First-principles data

We ran transition-state theory on rev-vdW-DF2//r²SCAN+rVV10 on the etch step (*Ge)3GeCl + Cl2(g) → (*Ge)2GeCl2 + *GeCl (Cl2 breaking the Ge-Ge back bond) on Ge(111), with one H on each top Ge atom (1.25 nm² cell) (remark: r2SCAN+rVV10 missed its lab check on barriers; a lower path may exist) and found that its common logarithm of the rate in s⁻¹ per empty site for crossing the barrier from the gas at 1 Torr and 25 °C is -3.7, its common logarithm of the rate in s⁻¹ per empty site for crossing the barrier from the gas at 1 Torr and 250 °C is -1.0, its common logarithm of the rate in s⁻¹ per empty site for crossing the barrier from the gas at 1 Torr and 600 °C is 0.6, its log10 of the forward rate constant (s⁻¹) at 25 °C, starting from the adsorbed reactant is 1.9, its log10 of the forward rate constant (s⁻¹) at 250 °C, starting from the adsorbed reactant is 6.4 and its log10 of the forward rate constant (s⁻¹) at 600 °C, starting from the adsorbed reactant is 8.7.
We ran transition-state theory on r²SCAN+rVV10 on the reaction O-Si(OMe)3* + H2O → O-Si(OH)(OMe)2* + MeOH (co-reactant's ligand exchange; following O-H* + Si(OMe)4 → O-Si(OMe)3* + MeOH; the grafted Si is bonded to one O of the surface) on α-cristobalite SiO2(101) slab with 4.9 single Si–OH groups per square nanometer of surface (1.63 nm² supercell) (remark: this method missed its lab check on barriers; a higher saddle may lie on the way) and found that its log_10 r for barrier crossing from the gas phase (r in s⁻¹ per unoccupied site, p = 1 Torr, T = 100 °C) is -4.4, its log_10 r for barrier crossing from the gas phase (r in s⁻¹ per unoccupied site, p = 1 Torr, T = 200 °C) is -3.5, its log_10 r for barrier crossing from the gas phase (r in s⁻¹ per unoccupied site, p = 1 Torr, T = 300 °C) is -2.9, its log_10 r for barrier crossing from the gas phase (r in s⁻¹ per unoccupied site, p = 1 Torr, T = 400 °C) is -2.5, its log_10 k(100 °C) for barrier crossing by the adsorbed reactant (k in s⁻¹) is -3.0 and its log_10 k(200 °C) for barrier crossing by the adsorbed reactant (k in s⁻¹) is -0.1.
When the ligand transfer F* + HBr → Br* + HF, which hands Br to a top Zr atom (originally bonded to 6 F) on beta-ZrF4 (100) (1.54 nm² surface cell) is calculated with transition-state theory on r²SCAN+rVV10 (remark: this method missed its lab check on barriers; a barrierless path may exist; the products lie above the transition state), the log10 of the pseudo-first-order rate constant in s⁻¹ per free site, from the gas at 1 Torr and 150 °C is 2.7, the log10 of the pseudo-first-order rate constant in s⁻¹ per free site, from the gas at 1 Torr and 250 °C is 2.6, the log10 of the pseudo-first-order rate constant in s⁻¹ per free site, from the gas at 1 Torr and 350 °C is 2.5, the base-10 logarithm of the forward rate constant in s⁻¹ at 150 °C, with the adsorbed state as the initial state is 6.3, the base-10 logarithm of the forward rate constant in s⁻¹ at 250 °C, with the adsorbed state as the initial state is 7.5 and the base-10 logarithm of the forward rate constant in s⁻¹ at 350 °C, with the adsorbed state as the initial state is 8.3.
When the reaction SiCl2(g) + CH3* → CH2(SiHCl2)* (insertion in a surface bond) at a surface Si atom on otherwise hydrogen-covered (11-20) face of 4H-SiC (adsorbate on an adjacent C: H, cell area: 1.07 nm²) is calculated with transition-state theory on HSE06-D3(BJ)//r²SCAN+rVV10 with a ωB97M-V cluster correction (remark: not checked against measurements; a higher saddle may lie on the way), the log_10 r for barrier crossing from the gas phase (r in s⁻¹ per unoccupied site, p = 1 Torr, T = 1100 °C) is -4.7, the log_10 r for barrier crossing from the gas phase (r in s⁻¹ per unoccupied site, p = 1 Torr, T = 1350 °C) is -3.6, the log_10 r for barrier crossing from the gas phase (r in s⁻¹ per unoccupied site, p = 1 Torr, T = 1600 °C) is -2.7, the log_10 k(1100 °C) for barrier crossing by the adsorbed reactant (k in s⁻¹) is 4.0, the log_10 k(1350 °C) for barrier crossing by the adsorbed reactant (k in s⁻¹) is 5.4 and the log_10 k(1600 °C) for barrier crossing by the adsorbed reactant (k in s⁻¹) is 6.4.
When the reaction Si3H8(g) → Si2H5* + SiH3* (dissociative adsorption) at two neighbouring top atoms (bare Si and bare Si) on H-covered Si(111) surface, apart from the reacting sites (1.15 nm² surface cell) is calculated with transition-state theory on r²SCAN+rVV10 (remark: this method missed its lab check on barriers; a lower path may exist), the lg(r/s⁻¹) per free surface site, gas → TS, 1 Torr, 400 °C is -0.3, the lg(r/s⁻¹) per free surface site, gas → TS, 1 Torr, 600 °C is 0.1, the lg(r/s⁻¹) per free surface site, gas → TS, 1 Torr, 800 °C is 0.4, the lg(r/s⁻¹) per free surface site, gas → TS, 1 Torr, 1000 °C is 0.6, the base-10 logarithm of the rate constant (s⁻¹) at 400 °C, with the adsorbed state as the initial state is 8.8 and the base-10 logarithm of the rate constant (s⁻¹) at 600 °C, with the adsorbed state as the initial state is 9.7.
When the ligand transfer F* + WCl6 → Cl* + WFCl5, which hands Cl to a top Zn atom (originally bonded to 4 F and 1 O) on fluorinated ZnO(10-10) in the wurtzite structure, 11.9×10¹⁴ F/cm² (1.34 nm² surface cell) is calculated with transition-state theory on HSE06-D3(BJ)//r²SCAN+rVV10 (remark: r2SCAN+rVV10 missed its lab check on barriers; the surface is metastable, as it has a lower form), the log10 of the pseudo-first-order rate constant in s⁻¹ per free site, from the gas at 1 Torr and 150 °C is 1.1, the log10 of the pseudo-first-order rate constant in s⁻¹ per free site, from the gas at 1 Torr and 250 °C is 1.1, the log10 of the pseudo-first-order rate constant in s⁻¹ per free site, from the gas at 1 Torr and 350 °C is 1.0, the base-10 logarithm of the forward rate constant in s⁻¹ at 150 °C, with the adsorbed state as the initial state is 5.5, the base-10 logarithm of the forward rate constant in s⁻¹ at 250 °C, with the adsorbed state as the initial state is 6.8 and the base-10 logarithm of the forward rate constant in s⁻¹ at 350 °C, with the adsorbed state as the initial state is 7.7.
When the reaction H(g) + CH3* → CH4(g) (abstraction by a radical) at a surface C atom on diamond (110) face with all other surface sites capped by H atoms (neighbouring C capped by H, 1.07 nm² simulation cell) is calculated with transition-state theory on rev-vdW-DF2//r²SCAN+rVV10 (remark: r2SCAN+rVV10 missed its lab check on barriers), the lg(r/s⁻¹) per free surface site, gas → TS, 1 Torr, 700 °C is 1.7, the lg(r/s⁻¹) per free surface site, gas → TS, 1 Torr, 900 °C is 2.4 and the lg(r/s⁻¹) per free surface site, gas → TS, 1 Torr, 1100 °C is 2.8.
When the etch step Cl2(g) → Cl (held as an anion, near the surface but with no covalent bond to it) + Cl (on the site's neighbour Ge and the site's own Si), with the surface's Ge-Si (the named bond) parted (the first reaction of Cl2 near the Si-Ge dimer bond of (*Ge)2(*GeCl)SiCl) on Si0.5Ge0.5(100)-(2×1), with one Cl on each dimer atom (near the site: one Ge that starts bonded to Cl at 2.16, Si at 2.40, Si at 2.41 and Si at 2.46 Å, 1.22 nm² cell) is calculated with transition-state theory on r²SCAN+rVV10 (remark: this method missed its lab check on barriers; another bond may react more easily; one random arrangement of the alloy), the common logarithm of the rate in s⁻¹ per empty site for crossing the barrier from the gas at 1 Torr and 25 °C is -4.0, the common logarithm of the rate in s⁻¹ per empty site for crossing the barrier from the gas at 1 Torr and 250 °C is -1.3, the common logarithm of the rate in s⁻¹ per empty site for crossing the barrier from the gas at 1 Torr and 600 °C is 0.3, the log10 of the forward rate constant (s⁻¹) at 25 °C, starting from the adsorbed reactant is 2.4 and the log10 of the forward rate constant (s⁻¹) at 250 °C, starting from the adsorbed reactant is 6.3.
We ran transition-state theory on r²SCAN+rVV10 on the reaction C3H8(g) → CH(CH3)2* + H* (dissociative adsorption; CH(CH3)2 goes to the In atom and H to the N atom) at two top atoms that face each other across a trough (bare In and bare N) on adsorbate-free InN(10-10) (1.61 nm² surface cell) (remark: this method missed its lab check on barriers) and found that its lg(r/s⁻¹) per free surface site, gas → TS, 1 Torr, 400 °C is -0.3, its lg(r/s⁻¹) per free surface site, gas → TS, 1 Torr, 550 °C is 0.1, its lg(r/s⁻¹) per free surface site, gas → TS, 1 Torr, 700 °C is 0.4, its base-10 logarithm of the rate constant (s⁻¹) at 400 °C, with the adsorbed state as the initial state is 7.1, its base-10 logarithm of the rate constant (s⁻¹) at 550 °C, with the adsorbed state as the initial state is 8.0 and its base-10 logarithm of the rate constant (s⁻¹) at 700 °C, with the adsorbed state as the initial state is 8.6.
When the etch step CHF3(g) → CHF2 (on 1 O and 1 Ru) + F (on 1 Ru) (CHF3 breaking its C-F bond) on bare RuO2(110) (1.18 nm² cell) is calculated with transition-state theory on rev-vdW-DF2//r²SCAN+rVV10 (remark: not checked against measurements; its electronic state is in doubt; r2SCAN+rVV10's magnetism here may be an artefact), the log10 of the pseudo-first-order rate constant in s⁻¹ per free site, from the gas at 1 Torr and 25 °C is -14.2, the log10 of the pseudo-first-order rate constant in s⁻¹ per free site, from the gas at 1 Torr and 250 °C is -7.6, the log10 of the pseudo-first-order rate constant in s⁻¹ per free site, from the gas at 1 Torr and 600 °C is -3.8, the base-10 logarithm of the forward rate constant in s⁻¹ at 25 °C, with the adsorbed state as the initial state is -11.7, the base-10 logarithm of the forward rate constant in s⁻¹ at 250 °C, with the adsorbed state as the initial state is -1.3 and the base-10 logarithm of the forward rate constant in s⁻¹ at 600 °C, with the adsorbed state as the initial state is 4.3.
When the etch step (*N)2(*NH)SiCl + H2O(g) → (*N)(*NH)SiCl(OH) + *NH (H2O breaking the Si-N back bond (to *N)) on (0001) surface of β-Si3N4 terminated by Cl (6.0 nm⁻²) and NH (6.0 nm⁻²) (1.50 nm² surface cell) is calculated with transition-state theory on HSE06-D3(BJ)//r²SCAN+rVV10 (remark: r2SCAN+rVV10 missed its lab check on barriers), the common logarithm of the rate in s⁻¹ per empty site for crossing the barrier from the gas at 1 Torr and 25 °C is -35.6, the common logarithm of the rate in s⁻¹ per empty site for crossing the barrier from the gas at 1 Torr and 250 °C is -19.6, the common logarithm of the rate in s⁻¹ per empty site for crossing the barrier from the gas at 1 Torr and 600 °C is -11.0 and the log10 of the forward rate constant (s⁻¹) at 25 °C, starting from the adsorbed reactant is -29.8.